[r²SCAN shifted to the HSE06 gap] Sm2Zn(SO4)2(TeO3)2 (P-1): RI at 589 nm (31° from the c axis) = 1.78, index of refraction at 589 nm along a principal axis tilted 55° from b = 1.84, index of refraction at 22° to the a-axis for a wavelength of 589 nm = 1.87
[r2SCAN] Sc4IrSb (No. 11): scandium 3d density of states at the Fermi energy per eV per scandium atom = 0.90, iridium 5d density of states at the Fermi energy per eV per iridium atom = 0.26, antimony 5s density of states at the Fermi energy per eV per antimony atom = 0.020, antimony 5p density of states at the Fermi energy per eV per antimony atom = 0.10
[r²SCAN+rVV10] Y6Ge2Te3S (No. 12): intraband plasma frequency = 3.48 eV, Fermi-surface rms average of v_F = 6.29 ×10⁵ m/s, ρλ = 26.4 ×10⁻¹⁶ Ω m², plasma frequency along the direction where it is lowest = 2.72 eV, maximum plasma energy ħω_p = 3.88 eV, ρλ product along the best axis = 20.9 ×10⁻¹⁶ Ω m²
[r2SCAN] Ca6SnGe2 (Immm): mean Bader effective charge Q_B of Ca = 1.25 e, mean Bader effective charge Q_B of Sn = -2.42 e, mean Bader effective charge Q_B of Ge = -2.15 e
[HSE06] CrH2P3O10 (No. 14): largest absolute integrated magnetization in any Cr atomic sphere = 2.44 Bohr magnetons
[r²SCAN+rVV10] C6H11NO4 (No. 5): mean Bader effective charge Q_B of C = 0.69 e, mean Bader effective charge Q_B of H = 0.18 e, mean Bader effective charge Q_B of O = -1.24 e, mean Bader effective charge Q_B of N = -1.18 e
[r²SCAN+rVV10 shifted to the HSE06 gap] C6H8KN5O2 (No. 15): refractive index in the long-wavelength limit = 1.70, ε_inf = 2.88, index of refraction at 589 nm = 1.74, birefringence Δn at long wavelengths = 0.392, birefringence at 589 nm = 0.448, reciprocal dispersive power = 22
[r²SCAN+U] RbCe2Cl6 (No. 15): 300 K effective density of valence-band states N_V = 1.1e+21 cm⁻³, ΔE to next VB (same spin) = 0.00 eV